Calculated properties

compound & symmetry & functional & remark & magnetic moment [μB per atom] \\
\hline
Ti4Fe5Sb4 & P-43m & DFT-r2SCAN & the magnetic order is undecided & 0.40 \\